First-principles data

transition-state theory on HSE06-D3(BJ)//r2SCAN+rVV10 gives the reaction [C6H5N]H* + HfCl4 → [C6H5N]HfCl3* + HCl at a full inhibitor layer of aniline (bound by aniline → C6H6N* + H*; 1.4 per nm²) on dried amorphous SiO2, with strained, exposed Si and 1.4 free OH per nm² (1.45 nm² cell, gas at 10 Pa) (remark: not checked against measurements; from a constrained structure, not a true saddle; one patch of a glass that a learned potential made; the slab has a lower form; with estimated vibrations) a base-10 logarithm of the unimolecular rate constant from the adsorbed state in s⁻¹ at 250 °C of -2.5.